r²SCAN+rVV10 predicts that R3m NiS(11-20) on Pm-3m BaSnO3(100) (remark: this method failed a lab check: work of separation) has an ideal work of separation (W$_{sep}$) of 0.82 J m⁻². r²SCAN+rVV10 with HSE06 band edges predicts that I-42d ZnSnP2(100) on I-42d ZnSiAs2(100), fit 3 (remark: not checked against measurements) has a hole barrier from ZnSnP$_{2}$ into ZnSiAs$_{2}$ of -0.22 eV and an electron barrier from ZnSiAs$_{2}$ into ZnSnP$_{2}$ of -0.20 eV. r²SCAN+rVV10 predicts that Pa-3 PdAs2(100) on Cmcm ZrSi2(010) has an ideal work of separation (W$_{sep}$) of 2.70 J m⁻² and a closest atomic contact across the interface of 2.64 Å. r²SCAN predicts that In on top of GaP(100) has an interfacial energy of 0.34 J m⁻². dielectric-dependent PBE0 gives a-Si$_{0.5}$Zr$_{0.5}$O$_{1.22}$N$_{0.52}$/GaN (remark: a learned potential made the glass) a calculated band gap of the dielectric of 4.871 eV. r²SCAN+rVV10 gives Pb(001) on B-ended TaB2(0001) (aluminium diboride structure) a separation work of 1.36 J m⁻², a work of adhesion (lesser of the work of separation and twice the metal surface energy) of 0.93 J m⁻², an equilibrium contact angle of 0 deg and an interface distance d$_{int}$ of 2.50 Å. r²SCAN gives the largely disordered Lu$_{3}$Nb/a-ZrO$_{2}$ interface (remark: a learned potential made the glass) a Φ$_{m}$,vac (separated metal slab) of 3.152 eV and a work of separation W$_{sep}$ without relaxation of 5.255 J m⁻². r²SCAN with HSE06 band edges predicts that MnB on top of SiGe(100) (remark: this method failed its lab check) has an n-type Schottky barrier of 0.59 eV and a p-type Schottky barrier of 0.45 eV. r²SCAN with HSE06 band edges predicts that PdPb2 on GaN(000-1) (remark: this method failed its lab check) has an n-type Schottky barrier of 2.08 eV and a p-type Schottky barrier of 1.07 eV. r²SCAN+rVV10 predicts that a film of TiN(001) on zircon-type ZrSiO$_{4}$(101) has an interface distance d$_{int}$ of 2.08 Å. r²SCAN gives amorphous Zn0.6Hf0.4O1.4 on Si (remark: a learned potential made the glass; this method failed its lab check) a dielectric layer mass density of 7.384 g/cc and a high-frequency dielectric constant of the insulator of 4.039. r²SCAN with HSE06 band edges predicts that crystalline NiPd on amorphous HfSiO4 with 7 O/nm² between them (remark: a learned potential made the glass; doubtful) has a p-type Schottky barrier of 2.636 eV. r²SCAN+rVV10 predicts that Fm-3m Al(111) on R-3m MgAl2Se4(0001) has a closest atomic contact across the interface of 3.55 Å and an interface dipole of 0.18 eV. r²SCAN with HSE06 band edges gives NiZn on AlGaN2(10-10) (remark: this method failed its lab check) an n-type Schottky barrier of 2.04 eV and a p-type Schottky barrier of 2.14 eV. r²SCAN+rVV10 gives F$\bar{4}$3m AlP(110) grown on Fddd SrN$_{6}$(001) an ideal work of separation (W$_{sep}$) of 0.78 J m⁻², a closest atomic contact across the interface of 1.97 Å and an interface dipole of 0.52 eV. r²SCAN+rVV10 with HSE06 band edges gives In(101) on LaAlO3(10−14) (rhombohedral perovskite structure) an n-type Schottky barrier of 1.22 eV. r²SCAN+rVV10 predicts that Fm-3m MgO(100) on Fm-3m VN(100) (remark: an idealized interface; this method failed its lab check) has a relaxed-ion interfacial 1/C of 0.2 m²/F and an excess equivalent oxide thickness Δt$_{eq}$ with ions relaxed in the field of 0.1 Å. r²SCAN+rVV10 predicts that Fe(110) on NaF(110) (rock salt structure) has an interface distance d$_{int}$ of 2.40 Å. r²SCAN+rVV10 predicts that Fm-3m Ir(111) on Im-3m Ta(111) has an ideal work of separation (W$_{sep}$) of 5.45 J m⁻², a closest atomic contact across the interface of 2.48 Å and a Φ(Ir) − Φ(Ta) of 1.69 eV. r²SCAN+rVV10 predicts that R-3m HgIn(01-12) on I-42m Cu2CdSnTe4(103) has a closest atomic contact across the interface of 2.64 Å and an interface dipole of -0.70 eV. r²SCAN+rVV10 gives P6$_{3}$/mmc PtSb(10$\bar{1}$1) grown on P4$_{2}$/mnm CoF$_{2}$(110) (remark: this method failed a lab check: work of separation) an ideal work of separation (W$_{sep}$) of 0.80 J m⁻². r²SCAN+rVV10 with HSE06 band edges gives Pm-3m NdB6(111) on F-43m ZnSe(110) (remark: this method failed a lab check: a barrier's change between two metals on one substrate; 4f levels left out) an n-type Schottky barrier of 0.81 eV and a p-type Schottky barrier of 1.53 eV. r²SCAN+rVV10 predicts that R$\bar{3}$m Bi$_{3}$Se$_{4}$(0001) grown on P6$_{3}$/mmc Mo$_{2}$GaC(0001) has an ideal work of separation (W$_{sep}$) of 1.77 J m⁻², a closest atomic contact across the interface of 2.39 Å and a Φ(Bi$_{3}$Se$_{4}$) − Φ(Mo$_{2}$GaC) of -0.29 eV. r²SCAN+rVV10 predicts that P6$_{4}$22 TaSi$_{2}$(0001) grown on P$\bar{3}$m1 PtSe$_{2}$(0001) has an ideal work of separation (W$_{sep}$) of 1.21 J m⁻², a closest atomic contact across the interface of 2.38 Å and a Φ(TaSi$_{2}$) − Φ(PtSe$_{2}$) of -0.56 eV.